Computed values

Task: estimate the PW91 result for hexagonal LaIr5 (P6/mmm, no. 191) (on the lattice of LaNi5).
Answer: density of states within about 0.2 eV of the Fermi level 0.975 states/eV per atom

Q: What does DFT (PBEsol) give for monoclinic Ag2CuSn (P21/m, no. 11) (+0.5% uniaxial strain along [001])?
A: The density of states within about 0.2 eV of the Fermi level is 0.249 states/eV per atom, the energy relative to the unstrained cell is 0.053 meV/atom and the uniaxial stress, positive in tension is 0.192 GPa.

Q: What does rev-vdW-DF2 give for hexagonal arsenic(II) sulfide (P63mc, no. 186)?
A: The density of states within about 0.2 eV of the Fermi level is 0.694 states/eV per atom, the mean Fermi velocity is 3.859 10⁵ m/s and the energy relative to the P21/c structure is 492.2 meV/atom.

Task: estimate the DFT (PBEsol) result for tetragonal Ga4Sn3Pb (I-42m, no. 121) (at 1 GPa) (remark: doubtful).
Answer: density of states within about 0.2 eV of the Fermi level 0.483 states/eV per atom